First-principles data

Within HISS, the (101) surface of Zr3RuFe2 in P4/mmm (9.0 Å film) is found to have a magnetic moment per atom of 0.50 μB per atom.
Within HISS, a sheet of ZrTiSe2Te2 in Pm (2 layers) is found to have a work function φ of 5.08 eV.
Ga2AlB2P5 in Cm was studied in r2SCAN, where its avg. distance from Al to its 4 NNs equals 2.335 Å and its avg. distance from B to its 4 NNs equals 2.043 Å.
Within r2SCAN, BiIn2Sb3 in P-6m2, No. 187 is found to have a formation energy of 0.14 eV atom⁻¹.
Within PET-OMat-S (machine-learned potential), CaPtP in P213 is found to have a bulk elastic modulus of 92 GPa.
Within r2SCAN+D3(BJ), neutral antisite tellurium on the selenium sublattice (site 6 of 7) in ZrPt3TeSe7 in P3m1, No. 156 (36-atom cell, from the pure elements) is found to have a defect formation enthalpy ΔH_f of 0.84 eV.
the Cu2TeSe3 (010) surface in Cc, No. 9 (17.1 Å film) was studied in r2SCAN+SOC (remark: doubtful: it includes the strain energy of another functional's geometry), where its γ_surf equals 0.21 J/m2.
Vanadium substituting for tungsten (site 2 of 3) in W3Ta3C2N4 in P3m1, No. 156 (8.33% V) was studied in PBEsol, where its N(E) within ~0.4 eV of E_F equals 0.160 states/eV per atom.
Within HSE06, lithium substituting for gallium in GaIr2Ca3 in R-3c, No. 167 (1 in 4) is found to have a ΔE_sub of 1.76 eV.
Within HISS, the SnGe3 (11-20) surface in R-3, No. 148 (10.3 Å film) (remark: doubtful) is found to have a work function φ of 4.78 eV.
Within PET-MAD-S 1.6 (machine-learned potential), cadmium substituting for zinc (next to 5 Ir, 1 Sr and 4 Zn) in Zn7Ir5Sr in C2, No. 5 (1 in 14) is found to have a ΔE_sub of 0.55 eV.
SnIn3Au4Cd4 in P-43m, No. 215 was studied in r2SCAN, where its N(E) within ~0.4 eV of E_F equals 0.328 states/eV per atom.